Calculated properties

DFT (r2SCAN) run on AlIrSc (space group Pnma) finished: magnitude of the Ir quadrupole coupling constant = 437 MHz, highest nuclear quadrupole resonance frequency of iridium = 221 MHz
r2SCAN+rVV10 run on AuCuBa2N (space group P4/mmm) finished: V_zz at the Au nucleus = -7.08 ×10²¹ V/m², asymmetry parameter of the electric field gradient at Au = 0.00, magnitude of the Au quadrupole coupling constant = 93.6 MHz, highest nuclear quadrupole resonance frequency of gold = 46.8 MHz
r2SCAN with HSE06 band edges run on Ag2Mo2O7 (space group P-1), C on O's site, site 2i at 0.14 0.75 0.84, in equilibrium with the phases into which the crystal would decompose finished: defect formation energy at the valence band maximum (q = +4) = 1.58 eV
r2SCAN+U run on lithium vanadium diphosphate (space group P21) finished: √⟨u²⟩ per Cartesian component for Li at 298 K = 0.119 Å, √⟨u²⟩ per Cartesian component for V at 298 K = 0.067 Å, √⟨u²⟩ per Cartesian component for P at 298 K = 0.069 Å, √⟨u²⟩ per Cartesian component for O at 298 K = 0.092 Å
DFT (r2SCAN) run on IrCo2Ti3 (space group P4/mmm), Ir-193 Moessbauer spectrometry finished: electric quadrupole splitting at the iridium nucleus = -1.85 mm/s, V_zz at the Ir nucleus = -12.0 ×10²¹ V/m², asymmetry parameter of the electric field gradient at Ir = 0.00
r2SCAN + SOC run on Cr2Zr2Ge2C (space group C2/m) finished: orbital moment μ_L of Cr for b-axis magnetisation = -0.010 Bohr magnetons, Cr orbital moment for magnetization along [0.12 0 1] = -0.005 Bohr magnetons
r2SCAN with HSE06 band edges run on Ba3Ti2O7 (space group Fmm2), interstitial O, in the growth that favours it most (remark: further charges may be stable) finished: defect formation energy at the valence band maximum (q = +1) = 0.92 eV
HSE06 + SOC run on BiAsSe3 (space group P21/m) finished: thermopower S (undoped, T = 300 K) = -430 μV/K
r2SCAN + SOC run on ZnRuCoTi (space group P4mm) finished: orbital contribution to the Ti magnetic moment with spins oriented along the a axis = -0.010 Bohr magnetons, orbital contribution to the Ru magnetic moment with spins oriented along the a axis = 0.006 Bohr magnetons
DFT (r2SCAN) run on GaAuV6 (space group C2/m) finished: V_zz at the Au nucleus = 13.2 ×10²¹ V/m², asymmetry parameter of the electric field gradient at Au = 0.04, magnitude of the Au quadrupole coupling constant = 174 MHz, highest nuclear quadrupole resonance frequency of gold = 87.2 MHz
r2SCAN + SOC run on CrCu2Te4 (space group I-42m) finished: orbital moment per Te atom (M ∥ c) = 0.025 Bohr magnetons, orbital contribution to the Cu magnetic moment with spins oriented along the a axis = 0.002 Bohr magnetons, orbital contribution to the Te magnetic moment with spins oriented along the a axis = 0.023 Bohr magnetons
r2SCAN with HSE06 band edges run on BeZn3S4 (space group I-42m), Zn(i) defect (remark: further charges may be stable) finished: zero-phonon transition energy for hole capture by the q = 0 defect = 2.66 eV, lattice relaxation energy for hole capture by the 0 charge state = 0.63 eV, average phonon energy for hole capture in charge state 0 = 38 meV, luminescence band maximum for radiative capture of a hole by the defect with charge 0 = 2.03 eV, PL band width W(300 K) for hole capture by the 0 state = 0.46 eV
r2SCAN+rVV10 run on Fm-3m Rh2P(100) on I41md NbAs(001) (remark: the work of separation and contact potential missed their lab checks) finished: work of separation = 3.12 J m⁻², ΔΦ (Rh2P relative to NbAs) = 0.29 eV
r2SCAN with HSE06 band edges run on barium yttrium oxide (space group Pnma), Ba(Y) defect, 4c site (0.07, 0.25, 0.39), most favorable growth conditions for this defect finished: formation energy with the Fermi level at midgap = 0.19 eV
DD-RSH-CAM run on GeIrSe (space group P21), Br on Se's site, site 2a at 0.34 0.26 0.94 finished: ε(+1/0) − E_v = 0.56 eV, E_c − ε(+1/0) = 0.59 eV, ε(0/-1) − E_v = 0.67 eV, E_c − ε(0/-1) = 0.48 eV
r2SCAN + SOC run on FePd2Pt (space group P4/mmm) finished: orbital moment per Fe atom (M ∥ c) = 0.083 Bohr magnetons, orbital moment per Pd atom (M ∥ c) = 0.028 Bohr magnetons, orbital moment per Pt atom (M ∥ c) = 0.113 Bohr magnetons, orbital contribution to the Fe magnetic moment with spins oriented along the a axis = 0.069 Bohr magnetons, orbital contribution to the Pd magnetic moment with spins oriented along the a axis = 0.017 Bohr magnetons, orbital contribution to the Pt magnetic moment with spins oriented along the a axis = 0.131 Bohr magnetons
r2SCAN + SOC run on PtNi4V5 (space group P4/mmm) finished: MCA constant = 0.060 MJ/m³, magnetocrystalline energy = 0.0092 meV per magnetic atom
DFT (r2SCAN) run on Ga2CoLa3 (space group C2/c) finished: lanthanum 5d occupation number per atom = 2.2, lanthanum 5d band centre (filled states only, Fermi level at zero) = -1.65 eV, lanthanum 4f occupation number per atom = 0.2, lanthanum 4f band centre (filled states only, Fermi level at zero) = -1.31 eV, cobalt 3d occupation number per atom = 7.9, cobalt 3d band centre (filled states only, Fermi level at zero) = -1.69 eV
r2SCAN with HSE06 band edges run on Bi6Ti3TeO18 (space group P1), Nb on Ti's site, site 1a at 0.36 0.04 0.78, in the growth that favours it most (remark: further charges may be stable) finished: defect formation energy at the valence band maximum (q = +1) = -1.95 eV
DFT (r2SCAN) run on amorphous Sc1O1.29N0.14 on InAlAs2 (remark: a learned potential made the glass; this method failed its lab check) finished: mass density of the insulator = 3.642 g/cm³, relative permittivity of the insulating film at optical frequencies = 4.440
DFT (r2SCAN) run on Au2KF7 (space group C2/c) finished: V_zz at the Au nucleus = -24.0 ×10²¹ V/m², asymmetry parameter of the electric field gradient at Au = 0.69
DFT (r2SCAN) run on aluminium tetraoxycarbide (space group Cmc21) (remark: signs depend on the cell's orientation) finished: EO coefficient r23 = -0.40 pm/V, EO coefficient r33 = 0.40 pm/V, EO coefficient r51 = 0.19 pm/V, EO coefficient r13 = -0.17 pm/V, EO coefficient r42 = 0.02 pm/V
DFT (r2SCAN) run on Mn2CaSrO6 (space group I-42m) finished: Néel point = 107 K, T_MFA = 178 K, paramagnetic Curie temperature θ_p = -279 K, magnon energy bandwidth = 33 meV, spin-wave velocity v_sw (maximum) = 11 km/s, smallest spin wave velocity = 9.3 km/s
DFT (r2SCAN) run on GaAuY (space group P-6m2), Au-197 Moessbauer spectrometry finished: electric quadrupole splitting at the gold nucleus = 4.42 mm/s, V_zz at the Au nucleus = 41.7 ×10²¹ V/m², asymmetry parameter of the electric field gradient at Au = 0.00
HSE06 + SOC run on germanium(IV) oxide (space group C2), hole carriers (remark: The holes are so heavy that they may hop rather than move in bands, which the calculation assumes) finished: maximum S²σ/τ at 900 K = 13 ×10¹⁰ W/(m K² s)
r2SCAN + SOC run on CrTiB4 (space group Immm) finished: MCA constant = 0.095 MJ/m³, magnetocrystalline energy = 0.029 meV per magnetic atom, magnetocrystalline anisotropy field μ₀H_A = 0.55 T, magnetic hardness parameter = 0.79, theoretical maximum energy product = 38 kJ/m³
r2SCAN + SOC run on Pt6MnMo (space group P4/mmm) finished: orbital moment per Mo atom (M ∥ c) = 0.066 Bohr magnetons, orbital moment per Mn atom (M ∥ c) = 0.029 Bohr magnetons, orbital contribution to the Mo magnetic moment with spins oriented along the a axis = 0.054 Bohr magnetons, orbital contribution to the Mn magnetic moment with spins oriented along the a axis = 0.029 Bohr magnetons
r2SCAN + SOC run on IrFe8Zr3 (space group R3m) finished: MCA constant = 4.02 MJ/m³, magnetocrystalline energy = 0.54 meV per magnetic atom, magnetocrystalline anisotropy field μ₀H_A = 8.3 T, magnetic hardness parameter = 1.85, theoretical maximum energy product = 293 kJ/m³
r2SCAN+rVV10 with HSE06 band edges run on Pm-3m FeNi3(100) on Pm-3m CsPbF3(100) (remark: this method failed a lab check: a barrier's change between two metals on one substrate) finished: electron injection barrier = 1.34 eV
DFT (r2SCAN) run on Pt5IrMg6 (space group P2/m) finished: V_zz at the Ir nucleus = 15.6 ×10²¹ V/m², asymmetry parameter of the electric field gradient at Ir = 0.23, magnitude of the Ir quadrupole coupling constant = 307 MHz, highest nuclear quadrupole resonance frequency of iridium = 155 MHz
r2SCAN+rVV10 run on PdBa6As2 (space group C2/m) finished: cell volume per atom = 49 Å³/atom
DFT (r2SCAN) run on Sr2CaPd6PtB2 (space group R-3m) finished: V_zz at the Pt nucleus = -31.8 ×10²¹ V/m², asymmetry parameter of the electric field gradient at Pt = 0.00